| compound | system | method | remark | bond dissociation energy at 0 K [eV] |
|---|---|---|---|---|
| separation of gas-phase Si(SiH3) into neutral Si and SiH3 fragments | - | CCSD(T)//ωB97X-D3(BJ) | not checked against measurements | 2.47 |
| the gas-phase dissociation MoOFCl → MoOCl + F | - | CCSD(T)//ωB97X-D3(BJ) | not checked against measurements; some of this molecule's thresholds have a large triples correction | 5.59 |
| vapor-phase elimination of atomic F from GeFCl3 to give GeCl3 | - | ωB97M-V//ωB97X-D3(BJ) | not checked against measurements | 5.06 |
| dissociation of gaseous V(SiH3)3 into V(SiH3)2 and SiH3 | - | PBE0-D3(BJ)//ωB97X-D3(BJ) | not checked against measurements | 1.53 |
| the gas-phase dissociation ZnCl(NSi2H6) → Zn(NSi2H6) + Cl | - | B2GP-PLYP-D3(BJ)//ωB97X-D3(BJ) | not checked against measurements | 4.45 |
| gas-phase dissociation MoMe(CO)3 → Mo(CO)3 + CH3 | - | r2SCAN-D4//ωB97X-D3(BJ) | not checked against measurements | 1.63 |
| the gas-phase dissociation BMe2(PH3) → BMe2 + PH3 | - | ωB97M-V//ωB97X-D3(BJ) | not checked against measurements | 0.86 |
| gas-phase dissociation AlH2Me → AlH2 + CH3 | - | ωB97M-V//ωB97X-D3(BJ) | not checked against measurements | 3.59 |
| the gas-phase dissociation RhOF2 → RhOF + F | - | B2GP-PLYP-D3(BJ)//ωB97X-D3(BJ) | not checked against measurements | 3.50 |
| the gas-phase dissociation AlCl(OH2) → Al(OH2) + Cl | - | r2SCAN-D4//ωB97X-D3(BJ) | not checked against measurements; a structure keeps a stray imaginary mode | 5.12 |
| vapor-phase elimination of atomic I from SiCl2BrI to give SiCl2Br | - | ωB97M-V//ωB97X-D3(BJ) | not checked against measurements | 3.03 |
| the gas-phase dissociation TiF4(py) → TiF3(py) + F | py: pyridine | r2SCAN-D4//ωB97X-D3(BJ) | not checked against measurements | 5.62 |